Calculated properties

When an ultrathin sheet of 4H-SnS$_2$ (3 monolayers) is calculated with PBE+D3(BJ), the cleavage energy is 0.33 J/m².

When a neutral vacancy on the In sublattice ($\mathrm{V_{In}}$) (site 2 of 3) in GaIn$_3$TeSe$_3$ (P3m1, trigonal) (cell size N$_{atoms}$ = 32) is calculated with PBE+D3(BJ), the calculated largest eigenvalue gap in the neighborhood of the Fermi level is 0.307 eV and the calculated energy separation between the highest filled and lowest empty states is 0.000 eV.